First-principles data

When InGa2P3 (No. 36) is calculated with SevenNet-l3i5 (machine-learned potential), the formation energy from the elements is -0.35 eV/atom. When Cu2CdSnO4 (P4mm) is calculated with PBE (remark: doubtful: it includes the strain energy of another functional's geometry), the formation energy from the elements is -0.63 eV/atom.